Sb2Se2Te (No. 160) by r2SCAN0 (remark: doubtful: the step to a band edge, which was taken from another method's bands, may not hold here) → theoretical band gap 0.83 eV
Zn3Zr (No. 221) by DFT (LDA) → theoretical band gap 0.00 eV
H2InIBr4 (No. 1) by GW (G₀W₀@r2SCAN) → theoretical band gap 4.92 eV
ordered Si0.5Ge0.25Sn0.25 (No. 160), at 2 GPa by OFR2 (remark: doubtful: the gap is so narrow that the bands may be crossed or inverted) → theoretical band gap 0.02 eV